Within r²SCAN, Pt3AgSn4 [P63/mmc] is found to have a compression modulus of 118 GPa.
Within r²SCAN, Li2Pt2Ti2O9 [P-1] is found to have a compression modulus of 154 GPa.
CuHgBeAlTe₄ [P222₁] was studied in r²SCAN+rVV10, where its compression modulus equals 55 GPa.
Within r²SCAN+rVV10, K₂Sr₁₄Ge₃Te₉ [P2] is found to have a compression modulus of 32 GPa.
Rb₃Y₁₈Sn₄Se₁₇ [Cm] was studied in r²SCAN, where its compression modulus equals 58 GPa.
Within r²SCAN, Sc6Nb3C8 [P-1] is found to have a compression modulus of 184 GPa.
Within r²SCAN, KHf₂N₃ [P6₃/mmc] is found to have a compression modulus of 144 GPa.
La₂CoCu₂ [Cmcm] was studied in PBEsol, where its compression modulus equals 69 GPa.
Within r²SCAN, Zr₆Ga₃Si [Amm2] is found to have a compression modulus of 120 GPa.
LaFe₂AsN [Cmcm] was studied in r²SCAN, where its compression modulus equals 123 GPa.
Within LDA, SrCa₂CuZn₂Si₃ [Cmcm] is found to have a compression modulus of 67 GPa.
CrB-type ScSi [Cmcm] was studied in r²SCAN, where its compression modulus equals 107 GPa.